Simulation summary

## amorphous InGaZnO4 of low density (4.75 g/cm³), O atom (bonded to 2 In and 2 Zn; 3.66 Å from the defect) at an O vacancy with one H 3.0 Å away (charge -1; as H on metal; the missing O was bonded to 2 In and 1 Zn; the metals nearest to the vacant site are In at 1.4 Å, In at 2.4 Å, Zn at 2.6 Å, Ga at 3.1 Å and In at 3.7 Å)
r²SCAN results
remark: not checked against measurements; a learned potential made the glass; metals trap two of the electrons, and in HSE06 such forms are almost never as stable as charge +1; without the cell's charged background, about 0.2 eV higher per unit of positive charge; with the core hole its sign may differ
initial-state O 1s binding energy relative to the average for oxygen in the defect-free film: 0.30 eV
initial-state ΔBE(O 1s) vs. the same atom without the defect: -0.21 eV

## amorphous indium-gallium oxide (3:1 In:Ga), In atom (bonded to 6 O; 3.60 Å from the defect) at an O vacancy with one H 2.3 Å away (charge -1; as H on metal; the missing O was bonded to 4 In; the metals nearest to the vacant site are Ga at 1.6 Å, In at 2.2 Å, In at 2.3 Å, In at 2.6 Å and In at 3.7 Å)
r²SCAN results
remark: not checked against measurements; a learned potential made the glass; it may ionize in a larger cell; metals trap two of the electrons, and in HSE06 such forms are almost never as stable as charge +1; without the cell's charged background, about 0.2 eV higher per unit of positive charge; with the core hole its sign may differ
initial-state In 1s binding energy relative to the average for indium in the defect-free film: 0.11 eV
initial-state ΔBE(In 1s) vs. the same atom without the defect: 0.06 eV

## C (Fd-3m), B on C's site next to Ge on C's site, in its lowest form at each charge
HSE06 results
remark: the pair may not be bound
ε(0/−) − Ev: 1.59 eV
pressure coefficient of the (0/-1) charge transition level with respect to the valence band edge: 2 meV/GPa
∂(E_CBM − ε(0/-1))/∂P: 3 meV/GPa

## 4H-SiC (P63mc), Cr on C's site, 4H polytype, quasi-cubic (k) C site, neutral, 2 unpaired electrons, Cr relaxed off the site, like an interstitial beside a vacancy, 1e20 defects/cm³
HSE06 (partly with r2SCAN force constants) + T-matrix and Boltzmann transport results
remark: the same calculation in r2SCAN missed its lab check; leaves out scattering by the defect's spin or reorientation; from a small supercell, whose images affect the defect strongly
κL (⊥ c, 300 K): 169 W/m-K
lattice contribution to the thermal conductivity in the c direction at 300 K: 151 W/m-K

## the aqueous equilibrium [Mg(C4H5O6)(H2O)5]⁺ ⇌ [Mg(C4H4O6)(H2O)5] + H⁺, ligand, in any protonation state: L-tartrate
PBE0-D3(BJ)/SMD//B3LYP-D4 with 12 explicit outer waters results
remark: the same calculation in ωB97M-V/SMD missed its lab check; the method's mean absolute error on like measurements is 2.2 log units
negative base-10 logarithm of the acid dissociation constant at 25 °C: -1.7

## gaseous SnCp(OH), name: (cyclopentadienyl)(hydroxo)tin
binary-encounter-Bethe (BEB) theory on Hartree-Fock orbitals with an ωB97M-V threshold results
remark: this method missed its lab check
maximum total electron ionization cross section σ_max: 16.8 Å²

## Al(Me-amd)Cl adsorbed on Al/Cu-terminated η2-CuAl(001) (axes b < c < a), Me-amd: N,N'-dimethylacetamidinate
RPBE//rev-vdW-DF2 results
remark: the same calculation in rev-vdW-DF2 missed its lab check
formation energy referenced to solid Al and gas-phase CH4, NH3, HCl and H2: 2.60 eV

## cubic In2O3, substitutional gadolinium on the indium site (Gd_In), C2 site of the In sublattice, no net charge
r2SCAN + T-matrix and Boltzmann transport results
remark: this method missed its lab check
threshold defect concentration (10% decrease in lattice thermal conductivity κ_lat, 300 K): 2.1e+20 cm^-3

## isolated Zn adatom at the A-type step (square microfacet) of Al(111)
transition-state theory on RPBE with r2SCAN+rVV10's prefactor results
remark: the same calculation in r2SCAN+rVV10 missed its lab check on barriers
jump rate per path parallel to the step at its foot, 25 °C: 1.5e+08 s⁻¹
jump rate per path parallel to the step at its foot, 100 °C: 1.2e+09 s⁻¹
jump rate per path parallel to the step at its foot, 250 °C: 1.2e+10 s⁻¹
jump rate per path parallel to the step at its foot, 400 °C: 4.3e+10 s⁻¹

## bare hexagonal La2O3(0001) surface, surface O atom (bonded to O and 3 La; 1.4 Å below the adsorbate-free surface's top heavy atom) beside reacted ClF3 (split into ClF (on La) and 2 × F (on La)), adsorption density 0.83 nm⁻²
r2SCAN ΔSCF on r2SCAN+rVV10 geometries results
remark: its lab check passed, but had no case like this; other products may be lower; a little less sure, as it converged slowly
O 1s binding energy (referenced to the vacuum level of the adsorbate-free surface, calibrated to one measured line): 536.15 eV

## O-covered Mo(110) (0.50 ML, threefold sites, 2×1), O atom (in C3H7O; bonded to C, and to 3 Mo of the surface) of reacted Ti(OiPr)4 (split into C9H21O3Ti (on Mo and O) and C3H7O (on Mo)), adsorption density 0.55 nm⁻²
r2SCAN+rVV10 results
remark: other products may be lower
length of the O–C bond: 1.47 Å
shortest O(adsorbate)–Mo(surface) bond length: 2.11 Å
O-Mo bond length to surface (max): 2.22 Å
vertical offset Δz from the highest non-H atom of the pre-adsorption surface: 0.3 Å

## IrF3 adsorbed on Ir(100)
optB88-vdW//rev-vdW-DF2 results
remark: the same calculation in rev-vdW-DF2 missed its lab check
energy of adsorption (negative = exothermic): -4.47 eV
E_form (ref. Ir(s), HF(g), H2(g)): 0.76 eV

## Nb2N (No. 162), chlorine in an interstitial position (Cl_i), Cl_N plus the kicked-out N atom, p_Cl2 = 1 bar, competing compounds not considered
r²SCAN results
remark: not checked against measurements; the lowest interstitial has a host atom off its site, which may take a high barrier to reach; in the undisturbed crystal it would dissolve less, bind to vacancies more strongly and perhaps move faster
log10 of the equilibrium concentration of dissolved Cl in atoms per host atom at 100 °C: -55.1
log10 of the equilibrium concentration of dissolved Cl in atoms per host atom at 400 °C: -32.7
log10 of the equilibrium concentration of dissolved Cl in atoms per host atom at 800 °C: -22.2

## clean InAs(110) surface, etch step *AsH + HF(g) → F (on 1 In) + *AsH-H (HF splitting its H-F bond; once the site has reacted with 1 HF), simulation cell of 1.57 nm²
r2SCAN+rVV10 results
remark: the product is barely a minimum
r(As–H) (newly formed bond, product): 1.53 Å

## interstitial P in the Rh(100) subsurface, energetically most favourable site 2.15–4.3 Å into the slab, at 1.7 P atoms per square nanometre
r2SCAN+rVV10 on rescaled rev-vdW-DF2 geometries results
remark: the same calculation in rev-vdW-DF2 missed its lab check on pure metals; a host atom moved far off its site
phosphorus absorption energy (gas reference: PH3 minus 3/2 H2, negative for exothermic uptake): 0.04 eV
ΔE vs. P(ads): 3.15 eV

## beta-Ga2O3 (No. 12), substitutional vanadium on the gallium site, charge +1, spin 1/2, on the Ga site with 6 O at a mean 2.00 Å, about Cs symmetry, nucleus: Ga with 6 O at 1.93 to 2.08 Å, 3.07 Å from the atom with the most spin, mean of 2 alike
HSE06 results
CQ(⁶⁹Ga): 15.3 MHz
η: 0.33
Voronoi atomic spin population ρ: 0.006 electrons
s-projected spin magnetization within the atom's PAW sphere: 0.004 electrons
spin-up minus spin-down p occupation in the atom's PAW sphere: 0.003 electrons
d-orbital spin population in the atom's PAW sphere: 0.001 electrons